[DFT-r2SCAN] Mg2Pd5Sn intermetallic (space group Pbam): bulk modulus = 136 GPa
[r2SCAN+rVV10] Ag8In7NbTe8Se8 (space group C2): bulk modulus = 48 GPa
[DFT-r2SCAN] GdMnAl4 intermetallic (space group Cmcm): bulk modulus = 81 GPa
[DFT-r2SCAN] ScTi2Pb (space group Cmcm): bulk modulus = 89 GPa
[DFT-r2SCAN] ThPdAl intermetallic (space group P-62m): bulk modulus = 111 GPa
[DFT-r2SCAN] NaBC (space group P63/mmc): bulk modulus = 144 GPa
[DFT-r2SCAN] Al4As3N (space group P-43m): bulk modulus = 94 GPa
[DFT-r2SCAN] CaF2-type NiSi2: bulk modulus = 163 GPa
[DFT-r2SCAN] Fe2Co5Ni5 intermetallic (space group P4/mmm): bulk modulus = 205 GPa
[DFT-r2SCAN] ZrAgCd intermetallic (space group P63/mmc): bulk modulus = 107 GPa
[DFT-r2SCAN] Ni3Sn-type MoRh3: bulk modulus = 297 GPa
[DFT-r2SCAN] FeTh5Se4 (space group C2/m): bulk modulus = 85 GPa
[DFT-r2SCAN] CsWCl6 (cesium tungsten chloride) (space group C2/c): bulk modulus = 10 GPa
[DFT-r2SCAN] VMoO3 (space group R3c): bulk modulus = 208 GPa
[r2SCAN+rVV10] SbAs3Se6 (space group P-1): bulk modulus = 20 GPa
[DFT-r2SCAN] CsCl-type GdAl (space group Pm-3m): bulk modulus = 62 GPa
[r2SCAN+rVV10] Ag12Zn12PdIn11Se36 (space group Cm): bulk modulus = 58 GPa
[r2SCAN+rVV10] TiNbMo intermetallic (space group Fmm2): bulk modulus = 174 GPa
[r2SCAN+rVV10] K3In2Te4 (potassium indium telluride) (space group P1): bulk modulus = 12 GPa
[DFT-r2SCAN] ZrMn6Ge6 (space group P6/mmm): bulk modulus = 145 GPa
[DFT-r2SCAN] Bi3HfGe6O18 (space group P1): bulk modulus = 54 GPa
[DFT-r2SCAN] Hf3V2Ga6 (space group Pmmn): bulk modulus = 123 GPa
[DFT-r2SCAN] V3Cu2 intermetallic (space group I4/mmm): bulk modulus = 154 GPa
[DFT-r2SCAN] Pt7SnSi2 (platinum tin silicide) (space group I4/mmm): bulk modulus = 223 GPa